Compound; Case; Method; Remark; E_ads − E_ads(clean surface), positive if weaker [eV]
CO2 on O-precovered Ru(0001) (11.8 O/nm²); surface cell area 1.02 nm²; r2SCAN+rVV10//rev-vdW-DF2; "the same calculation in rev-vdW-DF2 missed its lab check on clean surfaces; it binds differently on the clean surface"; 0.45
Mo((CH3)3CN)2(N(CH3)2)2 adsorbed on Mo(110) precovered with 14.3 Zn per nm²; surface cell area 1.75 nm²; r2SCAN+rVV10//rev-vdW-DF2; "the same calculation in rev-vdW-DF2 missed its lab check on clean surfaces; it binds differently on the clean surface"; 3.54